{"formula": "diniobium nitride", "sg": "P-31m", "case": "one Cl atom captured by the Nb monovacancy, Cl coordinated by 5 Nb and 4 N", "xc": "PBEsol on rescaled r²SCAN geometries", "remark": "not checked against measurements; the lowest interstitial has a host atom off its site, which may take a high barrier to reach; in the undisturbed crystal it would dissolve less, bind to vacancies more strongly and perhaps move faster", "interstitial Cl–vacancy binding energy without zero-point correction (positive = attractive) [eV]": 3.59, "E_b(Cl–vacancy) for interstitial Cl (positive = bound, incl. r²SCAN ZPE) [eV]": 3.61}
{"formula": "tantalum diboride", "sg": "P6/mmm", "case": "one Cl atom captured by the B monovacancy, chlorine with 1 B in its first coordination shell", "xc": "r²SCAN+rVV10 on rescaled r²SCAN geometries", "remark": "not checked against measurements; the real crystal is probably full of vacancies, unlike this ideal one; the small cell strains the interstitial, raising its energy", "interstitial Cl–vacancy binding energy without zero-point correction (positive = attractive) [eV]": 2.45, "E_b(Cl–vacancy) for interstitial Cl (positive = bound, incl. r²SCAN ZPE) [eV]": 2.48}
{"formula": "Mo3Si", "sg": "Pm-3n", "case": "Cl trapped at a vacancy of Si, Cl next to 12 Mo", "xc": "DFT (r2SCAN)", "remark": "not checked against measurements", "interstitial Cl–vacancy binding energy without zero-point correction (positive = attractive) [eV]": 6.22, "interstitial Cl–vacancy binding energy including zero-point energy (positive = attractive) [eV]": 6.26}
{"formula": "titanium disilicide", "sg": "Cmcm", "case": "one Cl atom captured by the Si monovacancy, lowest-energy Si site, Cl coordinated by 4 Ti and 8 Si", "xc": "r²SCAN+rVV10 on rescaled r²SCAN geometries", "remark": "not checked against measurements; includes the vacancy's move to another kind of site", "interstitial Cl–vacancy binding energy without zero-point correction (positive = attractive) [eV]": 4.52, "E_b(Cl–vacancy) for interstitial Cl (positive = bound, incl. r²SCAN ZPE) [eV]": 4.56}
{"formula": "molybdenum mononitride", "sg": "Pnma", "case": "one Cl atom captured by the Mo monovacancy, Cl surrounded by 5 Mo and 6 N, with matrix N pushed off the regular sites", "xc": "PBEsol on rescaled r²SCAN geometries", "remark": "not checked against measurements; the small cell strains the interstitial, raising its energy", "interstitial Cl–vacancy binding energy without zero-point correction (positive = attractive) [eV]": 2.06, "E_b(Cl–vacancy) for interstitial Cl (positive = bound, incl. r²SCAN ZPE) [eV]": 2.06}
{"formula": "titanium carbide", "sg": "Fm-3m", "case": "one Cl atom captured by the C monovacancy, Cl coordinated by 6 Ti and 12 C", "xc": "r²SCAN+rVV10 on rescaled r²SCAN geometries", "remark": "not checked against measurements; the lowest interstitial has a host atom off its site, which may take a high barrier to reach", "interstitial Cl–vacancy binding energy without zero-point correction (positive = attractive) [eV]": 4.30, "E_b(Cl–vacancy) for interstitial Cl (positive = bound, incl. r²SCAN ZPE) [eV]": 4.30}
{"formula": "Ti2AlN", "sg": "P63/mmc", "case": "Cl trapped at a vacancy of Ti, Cl next to 3 Ti, one Al atom moved from its own site to a site of Ti", "xc": "DFT (r2SCAN)", "remark": "not checked against measurements", "interstitial Cl–vacancy binding energy without zero-point correction (positive = attractive) [eV]": 2.55, "interstitial Cl–vacancy binding energy including zero-point energy (positive = attractive) [eV]": 2.56}
{"formula": "platinum dialuminide", "sg": "Fm-3m", "case": "one Cl atom captured by the Pt monovacancy, chlorine with 8 Al in its first coordination shell", "xc": "DFT (r2SCAN)", "remark": "not checked against measurements; the lowest interstitial has a host atom off its site, which may take a high barrier to reach; in the undisturbed crystal it would dissolve less, bind to vacancies much more strongly and perhaps move faster", "interstitial Cl–vacancy binding energy without zero-point correction (positive = attractive) [eV]": 2.20, "interstitial Cl–vacancy binding energy including zero-point energy (positive = attractive) [eV]": 2.20}